{"formula": "[V(C₂H₅O₇P₂)(OH)(H₂O)₃]- (solvent: water)", "case": "octahedral, triplet, ligand bound by 2 phosphoryl O, protonated at alcohol O and phosphoryl O; ligand, in any protonation state: 1-hydroxyethane-1,1-diphosphonate", "xc": "ωB97M-V/SMD//B3LYP-D4 with no outer waters", "lowest Wiberg bond order from V to the ligand's phosphoryl O": 0.34, "highest Wiberg bond order from V to the ligand's phosphoryl O": 0.55, "Wiberg bond order from V to hydroxide": 0.79, "lowest Wiberg bond order from V to water": 0.26, "highest Wiberg bond order from V to water": 0.31}